Simulation summary

With HSE06 hybrid DFT, we obtain for the C 1s core level of monoclinic C6H11N9O10 in P21 a binding energy below the valence band edge of 284.36 eV.
Calculations on trigonal BiAlTeO6 in P312 (at 300 K) with r2SCAN meta-GGA yield a lattice heat conductivity of 6.7 W m⁻¹ K⁻¹, a lattice thermal conductivity κ_pure of isotopically pure material of 6.8 W m⁻¹ K⁻¹, a lattice thermal conductivity of a polycrystal with 100 nm grains of 4.7 W m⁻¹ K⁻¹, a lattice thermal diffusivity (D_lat) of 2.8 mm²/s, a ρc_v of 2.42 MJ/(m³ K) and an anharmonic linewidth/frequency (heat-capacity-weighted, %) of 1.2.
With r2SCAN + spin-orbit coupling, we obtain for electrons in BaGe2O5 in Cmce a thermoelectric power (TEP) at 900 K with doping of 1e+18 per cubic centimetre of -497 μV/K, a thermoelectric power (TEP) at 900 K with doping of 1e+19 per cubic centimetre of -302 μV/K and a thermoelectric power (TEP) at 900 K with doping of 1e+20 per cubic centimetre of -127 μV/K.
Calculations on tetragonal Hg2GeSiP4 in I-4 with r2SCAN meta-GGA yield a Raman shift Δν̃ of the most intense peak of 66 cm^-1, a % of total integrated Raman intensity in the dominant peak of 29, a differential Raman cross section per unit volume of the strongest line of 3900 ×10⁻⁹ per cm per sr, a Raman efficiency summed over all modes of 14000 ×10⁻⁹ per cm per sr and an average electronic dielectric constant of 13.07.